Task: estimate the PBEsol+DMFT result for Ta2NiS4 in P-3m1, No. 164.
Answer: largest screened d-shell local moment in the paramagnetic phase 0.460 μB, largest instantaneous d-shell magnetic moment 1.042 μB and quasiparticle mass enhancement 1/Z 1.823

Task: estimate the DFT-PBEsol result for MgY4In3(100) surface in I4/mmm, No. 139 (13.1 Å thick film).
Answer: electron work function 3.76 eV

Task: estimate the rVV10 result for a 2D slab of Zr3TaS8 in R-3m, No. 166 (layer count 2).
Answer: electron work function 5.45 eV

Q: What does DFT-PBEsol give for a Li_Mg center in Rb2NaMgF6 in Fm-3m, No. 225 (1 of 4 replaced)?
A: The substitutional energy is 5.79 eV.

Q: What does DFT-HSE06 give for Te substituting for Se (next to 1 Ga) in LaGaSe2 in Pm (8.33% Te)?
A: The calculated widest DOS gap near the Fermi level EF is 0.993 eV and the calculated HOMO-LUMO energy gap ΔEHL is 0.993 eV.

Task: estimate the DFT-PBEsol result for Ti8Ta(100) surface in I4/mmm, No. 139 (8.7 Å thick film).
Answer: γ_surf 2.07 J/m²

Task: estimate the DFT-r2SCAN result for a Vac_Sn⁰ center in MgAgSn in I4/mmm, No. 139 (30-atom simulation cell, with respect to the elemental phases).
Answer: formation enthalpy 0.55 eV

Q: What does PET-MAD-S 1.6 (machine-learned potential) give for LaRhSn3 in I4mm, No. 107?
A: The mean atomic volume is 24.9 Å3/atom.

Task: estimate the DFT-r2SCAN result for RuNi2Cu in P-6m2, No. 187.
Answer: density of states N(E) averaged over approximately EF ± 0.2 eV 0.946 states/eV per atom and mean Fermi velocity ⟨vF⟩ 3.572 10⁵ m/s

Task: estimate the MACE-MPA-0 (machine-learned potential) result for the (100) surface of CaIr2In7 in I4/mmm (6.8 Å film).
Answer: γ_surf 0.71 J/m²

Task: estimate the DFT-PBEsol result for ordered AlAs0.25Sb0.75(11-20) surface in P3m1, No. 156 (4.3 Å thick film).
Answer: ionization potential 5.43 eV

Q: What does MS1 give for a Ga_Si center (9-fold site) in Zr5Si3 in Fmmm, No. 69 (1 of 12 replaced)?
A: The density of states N(E) averaged over approximately EF ± 0.4 eV is 0.934 states/eV per atom.

Q: What does DFT-r2SCAN give for Cd3Hg2SeTe4(100) surface in Imm2, No. 44 (6.8 Å thick film)?
A: The γ_surf is 0.25 J/m².

Task: estimate the DFT-r2SCAN result for a Ni_Ti⁰ center in Sc2TiNi9 in P4/mmm, No. 123 (calculated in a cell of 48 atoms).
Answer: average outward displacement of the defect's nearest neighbors -0.035 Å and maximum host-atom displacement 0.044 Å

Task: estimate the DFT-r2SCAN result for a Hf_Ti center (site 2 of 4) in Ti4Cu3Al in P4mm, No. 99 (1 of 16 replaced).
Answer: substitutional energy 0.11 eV

Task: estimate the HLE16 result for Tl2ZnF4 in I4/mmm, No. 139.
Answer: electron band mass 0.63 m0

Q: What does rVV10 give for an I_Te center (site 1 of 3) in TiPt2Se3Te3 in P3m1, No. 156 (1 of 12 replaced) (remark: doubtful)?
A: The max. atomic spin moment ms is 0.374 μB.

Q: What does DFT (LDA) give for MnRh6Al5(010) surface in Cmmm, No. 65 (12.6 Å thick film)?
A: The electron work function is 4.99 eV.

Task: estimate the MS1 result for the (100) surface of Cu2SnS3 in Cmc21 (17.0 Å film).
Answer: electron affinity (EA) 4.59 eV

Task: estimate the DFT-HSE06 result for Ta3MoAsP3 in Amm2, No. 38.
Answer: formation energy per atom -0.90 eV per atom

Q: What does DFT-PBEsol give for a 2D slab of InSb2Se?
A: The length of lattice vector a is 4.028 Å and the vertical distance between the top and bottom atoms is 5.253 Å.

Q: What does DFT-r2SCAN give for TiVAl2(100) surface in I4/mmm, No. 139 (5.8 Å thick film) (remark: doubtful: the cells may be in different spin or electronic states, so their differences needn't come from the stated change)?
A: The density of states N(E) averaged over approximately EF ± 0.2 eV is 0.551 states/eV per atom.

Task: estimate the BEEF-vdW result for Mo2GaC MAX phase in P63/mmc, No. 194.
Answer: density of states N(E) averaged over approximately EF ± 0.4 eV 0.598 states/eV per atom

Q: What does DFT-HSE06 give for the (11-20) surface of AgGaTe2 in R3m (4.4 Å film)?
A: The electron affinity (EA) is 3.44 eV.

Task: estimate the DFT-PBEsol result for the (11-20) surface of UCu2P2 in P-3m1 (3.8 Å film).
Answer: calculated E_gap 0.00 eV

Task: estimate the rev-vdW-DF2 result for a neutral Se interstitial in Ta2W2S3Se5 in Pm (24-atom cell, from the pure elements) (remark: doubtful: it includes the strain energy of another functional's geometry).
Answer: formation enthalpy 2.33 eV

Q: What does DFT-PBEsol give for BaPdTe in I41md?
A: The formation energy per atom is -1.20 eV per atom.

Task: estimate the DFT-r2SCAN result for a La_Gd center in GdAg2 in I4/mmm, No. 139 (1 of 9 replaced).
Answer: substitutional energy 0.15 eV

Task: estimate the DFT-PBEsol result for CsCaMnCl6(100) surface in C2, No. 5 (6.9 Å thick film).
Answer: ionization potential 6.74 eV

Task: estimate the DFT-r2SCAN result for a La_Sr center (4-fold site) in Sr5Ag3 in Fmmm, No. 69 (1 of 20 replaced).
Answer: substitutional energy 0.29 eV

Q: What does TM give for S substituting for C in rhombohedral graphite (C) in R-3m (1 in 64) (remark: doubtful: it includes the strain energy of another functional's geometry)?
A: The substitutional energy is 3.85 eV.

Task: estimate the DFT-r2SCAN result for La substituting for Y in Mg7Y3Ru in P63/mmc (1 in 12).
Answer: density of states N(E) averaged over approximately EF ± 0.4 eV 0.612 states/eV per atom